Q: What does PBE0-D3(BJ)//ωB97X-D3(BJ) give for the reactant complex of the gas-phase ligand exchange NbH2F3 + AlH3 → NbH3F2 + AlH2F (singlet) (remark: not checked against measurements)?
A: The enthalpy at 298 K relative to the separated reactants is -138.1 kJ/mol.

Q: What does PW6B95-D3(BJ)//ωB97X-D3(BJ) give for the reactant complex of the gas-phase ligand exchange PtH2(CH3)Cp + BH3 → PtH3Cp + BH2CH3 (singlet state) (remark: not checked against measurements)?
A: The enthalpy at 298 K relative to the separated reactants is -43.5 kJ/mol.

Q: What does ωB97M-V//ωB97X-D3(BJ) give for the reactant complex of the gas-phase abstraction Sc(Me-amd)Cp2 + CH3 → Sc(CH3NC(CH2)NCH3)Cp2 + CH4 (doublet; Me-amd: N,N'-dimethylacetamidinate) (remark: not checked against measurements)?
A: The enthalpy at 298 K relative to the separated reactants is -6.6 kJ/mol.

Task: estimate the PBE0-D3(BJ)//ωB97X-D3(BJ) result for a ligand-transfer intermediate in the gas-phase reaction Ta(CH$_{3}$O)$_{5}$ + Al(CH$_{3}$)$_{3}$ → Ta(CH$_{3}$O)$_{4}$(CH$_{3}$) + Al(CH$_{3}$O)(CH$_{3}$)$_{2}$ (singlet state, old and new bonds both present) (remark: not checked against measurements).
Answer: enthalpy at 298 K relative to the separated reactants -121.2 kJ/mol